Calculated properties

orthorhombic Nb$_3$CrRu$_2$ (Cmmm), 99Ru nuclear gamma resonance (NGR) spectrum by DFT-r2SCAN -> average Mössbauer isomer shift (IS) referenced to ruthenium metal 0.07 mm/s
tetragonal Y$_2$Ru$_5$SiB$_2$ (P4/mbm), 99Ru nuclear gamma resonance (NGR) spectrum by DFT-r2SCAN -> average Mössbauer isomer shift (IS) referenced to ruthenium metal -0.29 mm/s
monoclinic Ca$_2$Ru$_3$O$_8$ (C2/m), 99Ru nuclear gamma resonance (NGR) spectrum by DFT-r2SCAN -> average Mössbauer isomer shift (IS) referenced to ruthenium metal -0.26 mm/s
Mn4CoRu3 (P4/mmm), 99Ru Mössbauer spectrum by DFT-r2SCAN -> average Mössbauer isomer shift (IS) referenced to ruthenium metal -0.07 mm/s
MgRu5Si4 (P4/mmm), 99Ru Mössbauer spectrum by DFT-r2SCAN -> average Mössbauer isomer shift (IS) referenced to ruthenium metal -0.43 mm/s
Nb2Ru5GaSi2 (P4/mbm), 99Ru Mössbauer spectrum by DFT-r2SCAN -> average Mössbauer isomer shift (IS) referenced to ruthenium metal -0.34 mm/s
Ru5AuAl6 (Immm), 99Ru Mössbauer spectrum by DFT-r2SCAN -> average Mössbauer isomer shift (IS) referenced to ruthenium metal -0.46 mm/s
trigonal Ba$_6$Ru$_3$O$_{12}$Cl$_2$ (P-3m1), 99Ru nuclear gamma resonance (NGR) spectrum by DFT-r2SCAN -> average Mössbauer isomer shift (IS) referenced to ruthenium metal -0.03 mm/s
rhombohedral Zr$_3$Ru$_4$Zn (R-3m), 99Ru nuclear gamma resonance (NGR) spectrum by DFT-r2SCAN -> average Mössbauer isomer shift (IS) referenced to ruthenium metal -0.21 mm/s
monoclinic BaRuGa3 (#8), Mössbauer hyperfine parameters of 99Ru by DFT-r2SCAN -> average Mössbauer isomer shift (IS) referenced to ruthenium metal -0.40 mm/s
Ta2Ru5As (Pbam), 99Ru Mössbauer spectrum by DFT-r2SCAN -> average Mössbauer isomer shift (IS) referenced to ruthenium metal -0.19 mm/s
orthorhombic V$_3$Cr$_2$Ru$_3$ (Immm), 99Ru nuclear gamma resonance (NGR) spectrum by DFT-r2SCAN -> average Mössbauer isomer shift (IS) referenced to ruthenium metal 0.08 mm/s